Simulation summary

wurtzite AlN (space group P63mc), Ti on Al's site next to Y on Al's site, charge 0, spin 1/2, about Cs symmetry, nucleus: Y with 5 N at 2.16 to 2.90 Å, part of the defect, 3.14 Å from the atom with the most spin
functional: PBEsol on HSE06 geometries
local spin population from Voronoi analysis: 0.052 electrons

amorphous gallium zinc oxide with an atomic Ga:Zn ratio of 5:1, O atom (bonded to 4 Ga; 3.14 Å from the defect) at an O vacancy (charge 0; the missing O was bonded to 3 Ga; nearest metals Ga at 1.5 Å, Ga at 1.7 Å, Ga at 2.9 Å, Ga at 3.0 Å and Zn at 3.5 Å)
functional: r²SCAN
remark: such values missed their lab check; a learned potential made the glass
nuclear quadrupole coupling constant C_Q of ¹⁷O: 2.40 MHz
quadrupolar asymmetry parameter ηQ: 0.52

V_O with added H near the a-ZrO2/a-Al2O3 interface, 0.1 Å into the amorphous Al2O3 from interface 1
functional: r²SCAN
remark: one site in one model; a metastable level in HSE06; the glass itself may hold the carrier; the passivant doesn't stay bonded at the defect; a nearby site is lower; a lower state of another sort isn't counted; includes a wider rearrangement of the stack; the same calculation in HSE06 missed its lab check
(+3/+2) charge transition level above the a-ZrO2 VBM: 3.90 eV

ZB GaN containing 16.7% strontium and 16.7% germanium (cation basis), stress-free, one quasi-random Ga32Sr8Ge8N48 cell
functional: GGA-PBEsol
remark: not checked against measurements
total energy relative to the wurtzite structure: 39.5 meV per formula unit

amorphous HfO2 between Ti3AlC(001) electrodes, Ti atom (bonded to 1 H at 1.96 Å, 1 O at 2.04 Å, 1 C at 2.12 Å and 3 Al at 2.73 to 3.21 Å; bonded to the added H; in the electrode's outer plane) at interstitial H (0.9 Å outside the electrode's outer plane) in a stack
functional: r2SCAN ΔSCF
remark: atoms' shifts narrowly missed their lab check; one small model of the interface; the stack's own moments are left out
Fermi-level-referenced Ti 2p3/2 binding energy (calibrated with one measured line): 454.65 eV
Ti 2p XPS peak shift on the binding-energy scale, measured from the mean position inside the defect-free electrode: 0.43 eV

TiBr4···GeH3 pre-reaction complex for gas-phase abstraction leading to TiBr3 + GeH3Br, doublet
functional: ωB97X-D3(BJ)
S − ΣS(free reactants) at 298 K, 1 bar: -100.2 J/(mol K)
Hirshfeld charge of the first reactant fragment: 0.02 e
total spin population on the atoms of the first reactant: 0.03

the reaction Ni(iPr-dad)2* → Ni(CH3CH(CH3)NCHCHNC(CH3)CH3)(iPr-dad)* + H* on Ni(111), iPr-dad: 1,4-diisopropyl-1,4-diazabutadiene
functional: RPBE//rev-vdW-DF2
remark: this method puts whole depositions too far uphill; close to its periodic image, so may depend on the cell's size
ΔrE for separately adsorbed species: -0.58 eV

CH2CHC adsorbed on Al-terminated Ni2Al3(10-11)
functional: rev-vdW-DF2
net QTAIM charge on the adsorbate: -2.41 e
adsorbate-induced work function change, one adsorbate per 1.21 nm²: -0.09 eV
highest harmonic wavenumber of the adsorbate: 3036 cm-1

amorphous oxide with a metal composition of In:Ga:Zn = 5:1:3, Zn atom (bonded to 4 O; 2.86 Å from the defect) at an O vacancy (charge +2; the missing O was bonded to 2 In and 2 Zn; nearest metals In at 2.1 Å, Zn at 2.4 Å, In at 2.5 Å, Zn at 2.7 Å and Zn at 2.9 Å)
functional: LAK on r2SCAN geometries
remark: such values missed their lab check; a learned potential made the glass; includes a lasting rearrangement of the glass
⁶⁷Zn quadrupolar coupling constant C_Q: 15.8 MHz

gaseous SbFCl, name: chlorofluoroantimony
functional: G0W0@ωB97X-D3(BJ)//ωB97X-D3(BJ)
remark: not checked against measurements
binding energy of occupied level 7 counted down from the HOMO, degenerate levels counted once: 14.7 eV
binding energy of occupied level 8 counted down from the HOMO, degenerate levels counted once: 14.7 eV
binding energy of occupied level 9 counted down from the HOMO, degenerate levels counted once: 15.0 eV
binding energy of occupied level 10 counted down from the HOMO, degenerate levels counted once: 15.0 eV
binding energy of occupied level 11 counted down from the HOMO, degenerate levels counted once: 18.2 eV
binding energy of occupied level 12 counted down from the HOMO, degenerate levels counted once: 18.8 eV

rutile TiO2, Ru at the Ti position (Ru_Ti), charge +1, spin 3/2, about D2h symmetry, nucleus: O with 1 Ru at 1.96 Å and 2 Ti at 1.99 Å, 1.96 Å from the atom with the most spin, mean of 2 alike
functional: DD-PBE0 on HSE06 geometries
isotropic part of the ¹⁷O hyperfine tensor: -0.17 MHz
uniaxial hyperfine constant b of the oxygen-17 nucleus (A∥ = a + 2b): 2.66 MHz
¹⁷O NQCC: -4.14 MHz
local spin population from Voronoi analysis: 0.088 electrons

aqueous conversion of [Mn(C2H6O7P2)(H2O)4]⁺ (octahedral, quintet, ligand bound by 2 phosphoryl O, protonated at alcohol O and phosphoryl O ×2) to [Mn(C2H7O7P2)(OH)(H2O)3]⁺ (octahedral, quintet, ligand bound by 2 phosphoryl O, protonated at alcohol O and phosphoryl O ×3), balanced by liquid water; ligand, in any protonation state: 1-hydroxyethane-1,1-diphosphonate
functional: PBE0-D3(BJ)/SMD//B3LYP-D4 with no outer waters
remark: not checked against measurements
change in standard Gibbs free energy at 25 °C: 5.6 kJ mol⁻¹

luzonite-type Ga3AlAs4, Ni at the Ga position (Ni_Ga), an ordered alloy
functional: HSE
remark: this method missed its lab check
q_max (stable charge states): 0.00 e

interstitial H near the interface of GeO2 on Ge(111), 2.9 Å into the Ge from interface 1, bonded to 1 Ge at charge +1, bonded to 1 Ge at charge -1
functional: HSE
remark: one site in one model; its depth differs with its charge
net spin moment of the cell at charge +1: 0.00 μB
minimum bond length at the H atom (H–Ge bond), charge state +1: 1.565 Å
IAO charge on the hydrogen atom (q = +1): -0.10 e

reaction CH* → C* + H* on Al-terminated Al3Ti(110) precovered with 10.7 C per nm², 1.4 nm² cell
functional: r2SCAN+rVV10//rev-vdW-DF2
remark: the same calculation in rev-vdW-DF2 missed its lab check on clean surfaces' barriers; the layer has a lower arrangement that the search missed; the surface itself rearranges; counts from the reactant's rearranged layer; may include a further rebuilding of the surface
transition-state energy relative to that on the clean surface, both referenced to the gas phase: -0.29 eV

MoN (space group Pnma, No. 62), Mg hopping between interstitial positions, axes b < c < a
functional: RPBE on r2SCAN geometries
remark: not checked against measurements; the perfect host can distort, which makes this less sure
migration barrier Em (∥ [010]): 2.08 eV
barrier to long-range 3D migration: 2.58 eV
transition-state solution energy of Mg, highest saddle, vs. elemental bulk Mg: 8.77 eV